First-principles data

formula, symmetry, case, expt., method, remark, result
Al3In3Sb2P2As2, #8, -, -, PBE, -, volume 27.4 Å³/atom
Sn8AuPd, -, "(010) film, thickness ≈ 12 Å, indices referred to the ordered cell, Ge substituted for the outermost Sn", -, PBE, doubtful, density of states within about 0.2 eV of the Fermi level 0.339 states/eV per atom
ZrMo3Te8, Pm, -, -, PET-OMat-S (machine-learned potential), doubtful: it includes the strain energy of another functional's geometry, formation energy -0.33 eV/atom
GaInAsP, #25, "neutral vacancy on the P sublattice (V(P)) (next to 4 Ga), 24-atom simulation cell, with respect to the elemental phases", -, r2SCAN, -, formation energy 3.14 eV
CdPbSSe (11-20), #160, slab thickness = 10.6 Å, -, r2SCAN, doubtful: it includes the strain energy of another functional's geometry, surface energy 0.32 J/m2
rock-salt cadmium sulfide, -, "neutral vacancy on the S sublattice (V(S)), 32-atom simulation cell, S-rich chemical potentials", -, PBE, doubtful: it includes the strain energy of another functional's geometry, formation energy 2.34 eV
Hf2Ge3SiN8, #6, -, -, PBE, -, calculated band gap 1.83 eV
ordered AlSe0.5S0.5, #186, "sheet, 1-layer", -, HSE06, -, calculated band gap 2.87 eV
TiSc3N4, #221, -, -, PBE, -, density of states within about 0.4 eV of the Fermi level 0.173 states/eV per atom
Ga4InAlP4As2 (010), #8, slab thickness = 5.9 Å, -, PBEsol, -, surface energy 0.86 J/m2
Si2CGe, R3m, -, -, LDA, -, density of states within about 0.2 eV of the Fermi level 0.197 states/eV per atom; mean Fermi velocity 7.823 10⁵ m/s
NiCoGeSi (001), #11, slab thickness = 5.9 Å, -, r2SCAN, -, work function 4.36 eV
ScN (scandium nitride), -, "(001) film, about 11 Å thick, with indium in place of the outermost scandium", -, WC, -, ionization potential 4.03 eV
AgCoSi4, #166, "neutral Ag self-interstitial (Ag(i)), 24 atoms per supercell", -, PBEsol, -, density of states within about 0.4 eV of the Fermi level 0.284 states/eV per atom
C15 Zn2Mg, -, -, -, PW91, doubtful, density of states within about 0.4 eV of the Fermi level 0.297 states/eV per atom
D023 zirconium trialuminide (100), -, slab thickness = 10.0 Å, "ZrAl3 (phase not stated): work function = 3.31 eV (1400 K, approximate)", PBE, -, work function 4.26 eV
Rh2LaB2C (100), #139, slab thickness = 5.8 Å, -, PBEsol, -, surface energy 2.07 J/m2
B3 aluminum phosphide (110), -, slab thickness = 11.7 Å, -, PET-MAD-S 1.6 (machine-learned potential), -, surface energy 0.99 J/m2
CdSb-type zinc monoantimonide (001), -, slab thickness = 4.0 Å, -, PBEsol, -, electron affinity 3.68 eV
WNbTe2S2, -, sheet, -, WC, doubtful: it includes the strain energy of another functional's geometry, energy of mixing from NbWS4 and NbWTe4 as such sheets -7.608 meV/atom
TiCo2NiSi5, Imm2, "neutral Ti vacancy, 36-atom cell, from the pure elements", -, PET-OMAD-S (machine-learned potential), -, formation energy 2.74 eV
ZnGa2S4 (zinc thiogallate), -, "(101) film, thickness ≈ 9 Å, indices referred to the ordered cell, O substituted for the outermost S", -, PBE, -, calculated band gap 2.34 eV
Al2GaP3, #156, -, -, GLLB-SC, -, calculated band gap 2.67 eV
hexagonal sodium antimonide, #194, -, a = 5.37 Å (hP8), PBEsol, -, lattice constant a 5.309 Å; lattice constant c 9.441 Å
BiSbSe2Te, -, "substitutional Cl impurity at the Te site (Cl(Te)) in a sheet, sublattice concentration 1/7", -, r2SCAN, -, lattice constant a 4.208 Å; height between the outermost atoms 7.595 Å; mean distance from the doped site to its 6 nearest neighbours 3.324 Å; change in area per atom 0.973 %
NbRuBa2O6, #123, "substitutional N impurity at the O site (N(O)) (next to 2 Nb), with 8.33% nitrogen", -, r2SCAN, doubtful, net spin moment of the cell 3.067 μB; largest spin moment on one atom 1.113 μB
ordered Sn0.5Ge0.5Sb, #122, -, -, LDA, -, density of states within about 0.2 eV of the Fermi level 0.522 states/eV per atom
Al3Cu (010), #12, slab thickness = 5.6 Å, -, PBE, "doubtful: the k-mesh, or the interpolation on it, may be too coarse", density of states within about 0.2 eV of the Fermi level 0.399 states/eV per atom
CSi2, #70, -, -, PBEsol, -, volume 12.9 Å³/atom
MoTaS2Te2, #187, "substitutional I impurity at the Te site (I(Te)), sublattice concentration 1/8", -, PBE+D3(BJ), -, substitution energy -0.26 eV
SiO2 (silica), #1, "neutral H in an interstitial position (H(i)), 24 atoms per supercell", "undoped SiO2 (quartz, P3121): band gap = 9.0 eV (approximate)", HSE06@PBE, -, calculated widest gap near the Fermi level 6.533 eV; calculated gap between filled and empty levels 6.533 eV; net spin moment of the cell 1 μB; largest spin moment on one atom 0.264 μB
TiSiC2, P3m1, -, -, PET-OMAD-S+D3(BJ) (machine-learned potential), -, shear modulus (Hill average) 80.45 GPa; Young's modulus (Hill average) 211.3 GPa; elastic constant C11 341.8 GPa; elastic constant C12 118.0 GPa; elastic constant C13 106.4 GPa; elastic constant C33 354.2 GPa